Calculated properties

diamond (C), substitutional W dopant, charge -1, spin 1/2, about D2d symmetry, nucleus: W with 12 C at 1.86 to 2.60 Å, part of the defect and with the most spin | PBEsol on HSE06 geometries (remark: transition-metal guests' couplings missed their lab check; much of the isotropic part may be the PAW potential's error; the PAW potential made test molecules' isotropic parts too large; the orbital term is left out, and may be large; the isotropic part lacks core polarization) | isotropic hyperfine parameter a for ¹⁸³W: -47.5 MHz